[HSE06 on r²SCAN geometries] amorphous InGaZnO4 of low density (4.75 g/cm³), O atom (bonded to 2 Ga and 1 Zn; 3.26 Å from the defect) at an O vacancy (charge +2; the missing O was bonded to 1 In, 1 Ga and 1 Zn; nearest metals Zn at 1.9 Å, In at 2.2 Å, Ga at 2.5 Å, Ga at 3.2 Å and Ga at 3.3 Å) (remark: such values missed their lab check; a learned potential made the glass): quadrupole coupling C_Q of ¹⁷O = -5.16 MHz
[ωB97M-V//ωB97X-D3(BJ)] gas-phase dissociation GaMe(NH2)2⁺ → Ga(NH2)2 + CH3⁺ (remark: not checked against measurements): dissociation energy at 0 K = 4.46 eV
[r²SCAN-D4/SMD//B3LYP-D4] the aqueous cleavage of the Si-Si bond of Si(OH)3-SiH3 (a cluster model of silicon) by HF2⁻, 6 further explicit waters, etchant at 1 mol/L, associative path (remark: this method missed its lab check): Gibbs energy of the reactant complex relative to the separated reactants (25 °C) = 9.0 kJ/mol, Gibbs energy of the first transition state relative to the separated reactants (Si-F forms, 25 °C) = 49.7 kJ/mol, Gibbs energy of the intermediate relative to the separated reactants (adduct, 25 °C) = 36.5 kJ/mol, Gibbs energy of the second transition state relative to the separated reactants (Si-Si breaks and 2 H transfers, 25 °C) = 58.7 kJ/mol, Gibbs energy of the product complex relative to the separated reactants (25 °C) = -105.6 kJ/mol
[rev-vdW-DF2] solid Rh(C13H19)(cod) (C13H19 has SMILES C=C(C)[CH-]C1=CCC2CC1C2(C)C), molecular crystal, space group P21, 4 formula units per primitive cell, hypothetical packing copied from the Ir analogue: mean Rh-C bond length = 2.222 Å, shortest intermolecular C-H contact = 2.61 Å, shortest intermolecular H-H contact = 2.06 Å, shortest intermolecular C-C contact = 3.52 Å
[rev-vdW-DF2] Hacac* → acac* + H* on the Ru(10-11) surface, Hacac: acetylacetone (enol), acac: acetylacetonate: O-H distance in the transition state (breaking bond) = 1.24 Å, magnitude of the transition state's imaginary frequency (rigid slab) = 1317 cm-1, net Bader charge on the adsorbate in the transition state = -0.88 e, zero-point correction to the forward barrier = -0.20 eV
[r²SCAN on r²SCAN+rVV10 geometries] non-crystalline Al2O3 carrying 7.2 OH per nm² of surface, surface O atom (bonded to 2 Al, and to C of the adsorbate; 1.9 Å below the adsorbate-free surface's top heavy atom) beside intact adsorbed CF2, at a coverage of 0.90/nm² (remark: one small patch, and a learned potential made the glass; the surface is metastable, as it has a lower form; at best metastable, as a reacted form is lower; a bond of the surface opens): Bader charge of O (ground state) = -1.45 e, Bader charge of O (with the core hole, counting its charge) = -0.84 e
[PBEsol on HSE06 geometries] β-Si3N4, vacancy–H complex (V_N–H_i), charge -1, spin 1/2, on the N site with 3 Si at a mean 1.74 Å, about C1 symmetry, nucleus: H with 2 Si at 1.58 to 1.71 Å, part of the defect, 1.58 Å from the atom with the most spin (remark: this charge is never the stable one): isotropic ¹H hyperfine coupling a = 22.1 MHz, axial ¹H hyperfine coupling b (A∥ = a + 2b) = -6.66 MHz, net spin on the atom (in its Voronoi cell) = 0.084 electrons
[rev-vdW-DF2//r²SCAN+rVV10] sixfold-coordinated site on GaF3(01-12), reaction Ga(hfac)* + 2 F* → Ga vacancy + GaF2(hfac)(g) at a top Ga atom (originally bonded to 6 F), lateral cell area of 2.01 nm² (remark: not checked against measurements): desorption energy of the etch product = 3.55 eV